Calculated properties

double perovskite La2ZnRhO6 by r2SCAN -> rhodium 4d occupation number per atom 7.0, Rh 4d-band center vs. VBM (occupied states) -3.24 eV, oxygen 2p occupation number per atom 4.9, O 2p-band center vs. VBM (occupied states) -3.14 eV
Zr2WRu5B2 (P4/mbm) by r2SCAN -> boron 2p occupation number per atom 2.5, band center ε_2p − EF of occupied B states -4.40 eV
MnRhCuAu (I-4m2) by r2SCAN -> gold 5d occupation number per atom 9.7, band center ε_5d − EF of occupied Au states -5.04 eV
Y3Pd2Zn (P4/mmm) by r2SCAN -> yttrium 4d occupation number per atom 2.2, band center ε_4d − EF of occupied Y states -2.16 eV, palladium 4d occupation number per atom 9.3, band center ε_4d − EF of occupied Pd states -3.40 eV, zinc 3d occupation number per atom 9.9, band center ε_3d − EF of occupied Zn states -7.32 eV
LaAuSi (Immm) by r2SCAN -> lanthanum 5d occupation number per atom 2.1, band center ε_5d − EF of occupied La states -2.59 eV, lanthanum 4f occupation number per atom 0.2, band center ε_4f − EF of occupied La states -2.04 eV, gold 5d occupation number per atom 9.5, band center ε_5d − EF of occupied Au states -5.23 eV
Sr8IrAu2 (C2/m) by r2SCAN+rVV10 -> iridium 5d occupation number per atom 8.9, band center ε_5d − EF of occupied Ir states -1.76 eV, gold 5d occupation number per atom 9.9, band center ε_5d − EF of occupied Au states -4.86 eV
Li3Cd2RhO6 (C2/m) by r2SCAN -> cadmium 4d occupation number per atom 9.9, band center ε_4d − EF of occupied Cd states -7.16 eV, rhodium 4d occupation number per atom 6.7, band center ε_4d − EF of occupied Rh states -4.06 eV, oxygen 2p occupation number per atom 5.1, band center ε_2p − EF of occupied O states -2.84 eV
RbTlPuF6 (P-31c) by r2SCAN+U -> plutonium 6d occupation number per atom 1.2, Pu 6d-band center vs. VBM (occupied states) -3.77 eV, plutonium 5f occupation number per atom 4.7, Pu 5f-band center vs. VBM (occupied states) -1.21 eV, fluorine 2p occupation number per atom 5.5, F 2p-band center vs. VBM (occupied states) -3.09 eV